Computed values

With r²SCAN, we obtain for Fe2IrGa (space group No. 123) a shear elastic modulus of 79 GPa and a modulus of elasticity in tension of 211 GPa.
Calculations on CdZnTe2 (space group I-42d) with r2SCAN+rVV10 yield a shear elastic modulus of 19 GPa and a modulus of elasticity in tension of 49 GPa.
Calculations on calcium iridate (space group No. 62) with r²SCAN yield a shear elastic modulus of 71.5 GPa and a modulus of elasticity in tension of 191 GPa.
Calculations on BeCN2 (space group No. 57) with r²SCAN yield a shear elastic modulus of 73 GPa and a modulus of elasticity in tension of 180 GPa.
Calculations on Ho2Cr2O7 (space group No. 88) with r2SCAN+U yield a shear elastic modulus of 102 GPa and a modulus of elasticity in tension of 264 GPa.
Calculations on Cu3Pd(P2O7)2 (space group No. 1) with r2SCAN+rVV10 yield a shear elastic modulus of 43 GPa and a modulus of elasticity in tension of 110 GPa.
With PBEsol, we obtain for CoPd5Pb2Bi2Se4 (space group No. 5) a shear elastic modulus of 13 GPa and a modulus of elasticity in tension of 36 GPa.
Calculations on V3Mn4Ga (space group Im-3m) with r²SCAN yield a shear elastic modulus of 80 GPa and a modulus of elasticity in tension of 190 GPa.